Simulation summary

crystal & case & method & result \\
\hline
rock salt ZnS with Cd on 41.7% of the cation sites & stress-free, one quasi-random Zn28Cd20S48 cell & r²SCAN+rVV10 & volume per cation site 37.35 Å³ \\
La-doped polar orthorhombic HfO$_{2}$ (Pca2₁) with La on 6.25% of cation sites and charge-compensating vacancies on 1.56% of O sites & (111) layer, -3% biaxial strain, one quasi-random Hf$_{30}$La$_{2}$O$_{63}$ structure, lowest polarization-inversion path found with no constraint on the path, 32 formula units & r²SCAN+rVV10 & volume per cation site (at the transition state) 32.79 Å³; theoretical band gap (at the transition state) 3.78 eV \\